Calculated properties

the aqueous cleavage of the P-O bond of PO(OH)2-OSi(OH)3 (a cluster model of phosphosilicate glass) by HF with H3O⁺, 3 further explicit waters, etchant at 1 mol/L, its parts already together, associative path | PBE0-D3(BJ)/SMD//B3LYP-D4 (remark: this method missed its lab check) | Gibbs energy change ΔG for forming the prereaction complex from the separated reactants at 25 °C -1.3 kJ/mol | free energy of TS1 (P–F formation with H transfer) relative to the isolated reactants at 25 °C 80.5 kJ/mol | Gibbs free energy of the first intermediate (adduct) relative to the separated reactants at 25 °C 53.0 kJ/mol | ΔG‡(TS2, H transfer) measured from the separated reactants at 25 °C 80.3 kJ/mol | ΔG(IM2) relative to isolated reactants (adduct, T = 25 °C) 80.8 kJ/mol | G<sub>rel</sub> of the 3rd TS (P–O bond scission with H transfer, T = 25 °C, zero at isolated reactants) 94.4 kJ/mol
aqueous cleavage of the Si-O bond of Si(OH)2-O in the ring Si(OH)2O(SiH2O)3 (a cluster model of SiO2) by water, associative pathway in pure water, 3 extra explicit H2O | r2SCAN-D4/SMD//B3LYP-D4 (remark: this method missed its lab check; in ωB97M-V/SMD it lies below a neighboring minimum, so is no barrier from that side) | G(TS2, 2 H transfers) − G(separated reactants) at 25 °C 67.5 kJ/mol | G<sub>rel</sub> of the 3rd TS (Si–O bond scission with H transfer, T = 25 °C, zero at isolated reactants) 76.1 kJ/mol
missing oxygen atom in amorphous In-Ga-Zn oxide with In, Ga and Zn in the atomic ratio 4:1:1, averaged across samples, E<sub>F</sub> at the CBM, relative to half the O<sub>2</sub> energy | HSE06 (relaxed in HSE06) (remark: a learned potential made the glass; not checked against measurements) | lowest defect formation energy over all sites, charge state +2 1.57 eV | lowest defect formation energy over all sites, charge state 0 2.43 eV
amorphous InGaZnO4 (cooled at 270 K/ps), Zn atom (bonded to 4 O; 2.78 Å from the defect) at an O vacancy (charge +2; the missing O was bonded to 2 In and 1 Zn; nearest metals Zn at 2.0 Å, In at 2.5 Å, In at 2.6 Å, Zn at 2.8 Å and Zn at 3.0 Å) | HSE06 on r2SCAN geometries (remark: such values missed their lab check; a learned potential made the glass; includes a lasting rearrangement of the glass) | ⁶⁷Zn quadrupolar coupling constant C_Q 26.3 MHz
H elimination from adsorbed cyclo[C(CH<sub>2</sub>CH<sub>3</sub>)CH<sub>2</sub>CH<sub>2</sub>CH<sub>2</sub>CH] to adsorbed cyclo[C(CH<sub>2</sub>CH<sub>3</sub>)CH<sub>2</sub>CH<sub>2</sub>CHCH] plus adsorbed H on the Si-terminated NiSi<sub>2</sub>(111) surface | optB88-vdW//rev-vdW-DF2 (remark: not checked against measurements) | reaction energy E<sub>rxn</sub>, non-interacting separate adsorbates 0.03 eV
*HCHO → *CH<sub>2</sub> + *O on t-WSi<sub>2</sub>(112) (tetragonal phase, Si-terminated) | RPBE//rev-vdW-DF2 (remark: not checked against measurements; the surface itself rearranges) | reaction energy E<sub>rxn</sub>, non-interacting separate adsorbates -0.73 eV
gaseous tricarbonyl(methylcyclopentadienyl)manganese (Mn(MeCp)(CO)3), C atom (bonded to H, 2 C and Mn; C-C 1.41 to 1.43 Å, C-Mn 2.14 Å; one of 2 alike), isolated, in vacuum | PBEsol ΔSCF on r2SCAN+rVV10 geometries (remark: its lab check passed, but lacked some of these elements) | C 1s core ionization energy (vacuum-level reference, calibrated using one measured peak) 291.11 eV | XPS chemical shift of C 1s vs. C bonded to 4 H in CH<sub>4</sub>(g) 0.27 eV
4H-SiC (space group P6<sub>3</sub>mc), Ti interstitial defect (Ti<sub>i</sub>), spin-polarized, total moment 2 μB at charge state +2 and 3 μB at charge state +1 | HSE06 (remark: such values missed their lab check) | lattice relaxation energy in charge state +2, starting from the relaxed structure of charge state +1 0.35 eV | Huang–Rhys factor S for relaxation in charge state +2 from the geometry of charge state +1 4.9 | accepting-mode phonon energy ħΩ for charge state +2, along the +2/+1 configuration coordinate 62 meV | lattice relaxation energy in charge state +1, starting from the relaxed structure of charge state +2 0.32 eV | Huang–Rhys factor S for relaxation in charge state +1 from the geometry of charge state +2 4.6 | accepting-mode phonon energy ħΩ for charge state +1, along the +2/+1 configuration coordinate 61 meV
P-doped amorphous SiO2 (PSG) with eight Si atoms for every P atom (simulation cell Si<sub>32</sub>P<sub>4</sub>O<sub>74</sub>), reaction P=O + NH3 → P(NH2)-OH of one molecule with one P=O bond, via the lowest-energy TS located among the bonds studied | r2SCAN on r2SCAN+rVV10 geometries (remark: barely checked against measurements; the glass is a bond-switching model; probably about 0.2 eV too low, to judge by coupled cluster on molecules; includes the molecule's move from another atom, where it may react more easily) | E<sub>act</sub> with respect to the molecule's most favorable state next to the bond 1.63 eV
beta-Ga2O3 (space group C2/m), Cr on Ga's site, on the Ga site with 6 O neighbours at a mean 2.00 Å, net spin 1 μB at charge +2 and 2 μB at charge +1, in a metastable form at charge +2 | DD-r2SCAN (remark: may be a broken-symmetry spin state; such values missed their lab check) | photoluminescence linewidth at 0 K for recombination of a conduction-band electron with the defect in charge state +2 0.67 eV
amorphous Al<sub>2</sub>O<sub>3</sub> sandwiched between TaN(001) electrodes with 4.8 additional O atoms/nm², O atom (bonded to 3 Al at 1.81 to 1.82 Å; 3.7 Å into the amorphous Al2O3 from the electrode's outer plane) in a stack | r2SCAN (remark: one small model of the interface; the stack has a lower, rebuilt form) | oxygen net charge from Bader partitioning of the ground-state density -1.73 e | electron accumulation on the atom upon its core ionization, counted over bands within approx. 1 eV of the Fermi level 0.00
gaseous GaMe(OtBu), name: (tert-butoxo)(methyl)gallium | ωB97X-D3(BJ) | zero-point vibrational energy 4.391 eV
bare monoclinic ZrO2(-111), ordered monolayer of the carboxylic acid C19H38O2 (R-COOH → RCOO* + H*, R = octadecyl, H* on a surface anion) | optB88-vdW on rev-vdW-DF2 geometries (remark: this kind of calculation missed its lab check) | preferred areal density based on per-molecule energy (2.25 versus 4.51) 2.25 molecules/nm²
CCHO* → HCO* + C* on Ir(111) | RPBE//rev-vdW-DF2 | E<sub>a</sub> from the adsorbed reactant 0.99 eV
amorphous In-Ga-Zn-O (In:Ga:Zn = 2:2:1), Ga atom (bonded to 4 O; 3.72 Å from the defect) at interstitial H (charge -1; as H on metal; nearest metals In at 1.8 Å, In at 2.1 Å, Ga at 3.3 Å, Zn at 3.4 Å and In at 3.6 Å) | HSE06 on r2SCAN geometries (remark: such values missed their lab check; a learned potential made the glass; usually not the lowest form at this charge) | ⁷¹Ga quadrupolar coupling constant C_Q -14.0 MHz
ZrSiO<sub>4</sub> in non-crystalline form, reaction Zr-O + H2O → Zr-OH + H-O of one molecule with one Zr-O bond, attack on the Zr of an ZrO5 unit at one 2.09 Å bond chosen for a low saddle point, leaving O shared by 3 Zr at 98° and 149° to that bond | transition-state theory on r2SCAN+rVV10 (remark: not checked against measurements; a learned potential made the glass; other bonds change too; may be several orders of magnitude too high; the search is unsure in glasses with a metal; the attacked bond doesn't fully break; no tunnelling or back reaction) | log10 of the rate constant in s⁻¹ from the pre-reaction complex at 25 °C 8.2 | log10 of the rate in s⁻¹, normalized per bond, at the equilibrium gas loading for 1 bar and 25 °C 8.2
amorphous In-Ga-Zn-O (In:Ga:Zn = 1:1:4), Zn atom (bonded to 3 O; to 4 O without the defect; 1.70 Å from the defect) at an O vacancy (charge 0; the missing O was bonded to 1 Ga and 2 Zn; nearest metals Ga at 1.5 Å, Zn at 1.7 Å, Zn at 1.7 Å, Zn at 3.4 Å and Zn at 3.4 Å) | r2SCAN (remark: such values missed their lab check; a learned potential made the glass) | ⁶⁷Zn quadrupolar coupling constant C_Q -20.0 MHz | quadrupole asymmetry parameter η 0.35
COS adsorbed on bare Mo(110), coverage 0.89 per nm², intact | rev-vdW-DF2 (remark: the same calculation in r2SCAN+rVV10 missed its lab check; partly dissociated, with a bond stretched by over 18%; at best metastable, as a reacted form is lower in r2SCAN+rVV10) | adsorption energy, defined as E(adsorbate/surface) − E(surface) − E(free adsorbate) -2.81 eV
amorphous In-Ga-Zn-O (In:Ga:Zn = 1:3:6), Ga atom (bonded to 4 O; 2.78 Å from the defect) at an O vacancy (charge +2; the missing O was bonded to 1 Ga and 2 Zn; nearest metals Zn at 1.9 Å, Ga at 2.4 Å, Zn at 2.5 Å, Ga at 2.8 Å and Zn at 3.6 Å) | r2SCAN (remark: such values missed their lab check; a learned potential made the glass) | ⁷¹Ga quadrupolar coupling constant C_Q 10.7 MHz | quadrupole asymmetry parameter η 0.23
an isolated pair of neutral Sb and Pb atoms, lowest electronic state found, the interaction energy over the bare nuclei's repulsion | scalar-relativistic r2SCAN (remark: not checked against measurements) | screening function at r = 0.4 Å 0.0597 | screening function at r = 0.45 Å 0.0472 | screening function at r = 0.5 Å 0.0382 | screening function at r = 0.6 Å 0.0259 | screening function at r = 0.7 Å 0.0176 | screening function at r = 0.8 Å 0.0122
monoclinic (P21/c) Hf0.5Zr0.5O2 with Ga on 6.25% of the cation sites and compensating vacancies on 1.56% of the O sites, stress-free, one quasi-random Hf15Zr15Ga2O63 cell | r2SCAN+rVV10 | mass density ρ 7.808 g/cm³ | effective polar optical phonon frequency 343 cm^-1
SiO2, recoiling O atom, α-quartz structure, bonded to 2 Si, 180-atom cell at 0 K, kicked about 3° off [0001], 68° from pointing at a bonded neighbour, on a line that passes 1.2 Å from the O atom 3.0 Å ahead | r2SCAN molecular dynamics | max. KE of any other atom (E<sub>PKA</sub> = 11.9 eV) 1.3 eV | max. KE of any other atom (E<sub>PKA</sub> = 13.1 eV) 1.6 eV | max. KE of any other atom (E<sub>PKA</sub> = 14.3 eV) 0.9 eV
amorphous AlOF, reaction Al* + 3 F* + Sn(acac)2(g) → Al vacancy + AlF2(acac)(g) + SnF(acac)(g) at a top Al atom (originally bonded to 4 F and 2 O), in a rebuilt form of the surface, 1.39 nm² cell | ωB97M-V//r2SCAN+rVV10 (remark: r2SCAN+rVV10 missed its lab check on which materials etch; one site of one small amorphous model) | energy of the overall reaction per atom removed 4.04 eV
coherent rutile TiO<sub>2</sub>/HfO<sub>2</sub> multilayer with periodic (110) stacking, 1 and 1 cation planes in turn, stress-free, space group Pm, the ideal rutile cell's axes a ≤ b, single domain at 0 K and fixed strain | LDA (remark: the same calculation in r2SCAN+rVV10 missed its lab check; the cell is polar, so this may be a frozen ferroelectric's response; undoped rutile TiO2 comes out much too soft) | orientationally averaged static dielectric constant 64.1 | ε<sub>⊥</sub>(ω = 0) normal to the layers 44.8 | static k-value in the a direction 37.8 | static dielectric constant along b 37.8 | static k value in the c direction 117